Calculated properties

crystal & space group & case & method & IP [eV] \\
\hline
orthorhombic HgAg$_2$SI$_2$(310) surface & Cmc2$_1$, no. 36 & - & r2SCAN+rVV10 & 6.14 \\
Rh2O3 & Pbcn & (100) surface & r²SCAN & 4.82 \\